DFT results

At the PBEsol level, a Pt2CuIn4(10-11) slab (space group #166) (7.4 Å film) shows a density of states within about 0.2 eV of the Fermi level of 0.432 states/eV per atom.
At the vdW-DF3-opt2 level, a freestanding sheet of CoSBr (space group #12) (1 layer) shows an ionization potential of 5.81 eV.
At the HSE03 level, a freestanding sheet of ordered ZrSe1.5Te0.5 (space group #8) (2 layers) (remark: doubtful: this k-mesh is coarse for a metal) shows an electron affinity of 5.07 eV.
At the HSE12 level, the (11-20) surface of Mg2SeTe (space group R3m) (10.9 Å film) shows an ionization potential of 6.45 eV.
According to r2SCAN, the (001) surface of V2Mo2C3 (space group C2/m) (15.2 Å film) has a mean distance to the nearest neighbour of 2.023 Å, a distance between the film's outermost nuclei of 13.63 Å and a shortest distance between two atoms of 1.949 Å.
At the HSE06 level, the (100) surface of FeCuAl (space group P4/nmm) (4.4 Å film) shows a density of states within about 0.2 eV of the Fermi level of 0.425 states/eV per atom, a spin polarisation near the Fermi level of -50.74 % and a largest spin moment on one atom of 3.198 μB.
At the LDA level, a freestanding sheet of ZrTi2Sn2Se10 (space group #12) (2 layers) shows an electron affinity of 5.66 eV.
According to PBEsol, AgBGeO4 (space group I-4) has a shear modulus (Hill average) of 38.64 GPa, a Young's modulus (Hill average) of 105.0 GPa, an elastic constant C11 of 190.8 GPa, an elastic constant C12 of 83.96 GPa and an elastic constant C13 of 103.7 GPa.